DFT results

Q: What does r²SCAN+D3(BJ) give for an antimony substitutional on selenium (SbSe) (site 2 of 7) in GeGa₄Se₇ (#7) (1 in 28)?
A: The M_tot per cell is 1 μB and the highest spin moment of any atom is 0.270 μB.

Q: What does SCAN+rVV10 give for Re substituting for Mg in wurtzite MgTe (P63mc) (1 in 24)?
A: The M_tot per cell is 5.004 μB and the highest spin moment of any atom is 3.568 μB.

Q: What does MS-PBEl give for a beryllium substitutional on gallium (BeGa) (site 2 of 2) in Ga₄CaO₇ (#15) (1 in 8)?
A: The M_tot per cell is 1 μB and the highest spin moment of any atom is 0.198 μB.

Task: estimate the mBJ result for a germanium substitutional on arsenic (GeAs) in Mg₄CsP₂As (#123) (1 in 4).
Answer: M_tot per cell 1 μB and highest spin moment of any atom 0.197 μB

Q: What does TM give for a mercury substitutional on indium (HgIn) in InCe₃C (#166) (1 in 7)?
A: The M_tot per cell is 13.94 μB and the highest spin moment of any atom is 0.601 μB.

Task: estimate the r2SCAN meta-GGA result for neutral antisite chromium on the scandium sublattice (CrSc) in CrIn₂ScS₆ (#146) (40-atom cell).
Answer: M_tot per cell 15 μB and highest spin moment of any atom 2.968 μB

Q: What does mBJ give for a neutral missing phosphorus atom (VP) in SrLiP (#194) (24-atom cell) (remark: doubtful: the moment doesn't fit the electron count, so bands are partly filled on this k-mesh)?
A: The M_tot per cell is 0.853 μB and the highest spin moment of any atom is 0.027 μB.

Task: estimate the DFT (PBEsol) result for a molybdenum substitutional on mercury (MoHg) in SnHgCu₂S₄ (#121) (1 in 4) (remark: doubtful: the moment doesn't fit the electron count, so bands are partly filled on this k-mesh).
Answer: M_tot per cell 0.995 μB and highest spin moment of any atom 0.578 μB